Calculated properties

| Compound | System | Method | Remark | N 1s binding energy (referenced to the vacuum level of the adsorbate-free surface, calibrated to one measured line) [eV] | N 1s binding energy shift relative to the substrate peak [eV] | N 1s XPS shift due to initial-state effects, measured from the substrate's own peak [eV] | N 1s XPS shift due to final-state effects, measured from the substrate's own peak [eV] |
|---|---|---|---|---|---|---|---|
| β-Si3N4(0001) termination carrying 6.0 NH2 + 6.0 NH per nm² | N atom (in C8H24N4Ta; bonded to 2 C and Ta; accepting an H bond from N; one of 4 alike) of the adsorbed product of the step N-H* + Ta(NMe2)5 → N-Ta(NMe2)4* + HNMe2, areal coverage of 0.67 per square nanometer | r2SCAN ΔSCF on r2SCAN+rVV10 geometries | its lab check passed, but had no case like this; the product may have lower forms | 401.63 | 1.21 | 1.12 | 0.09 |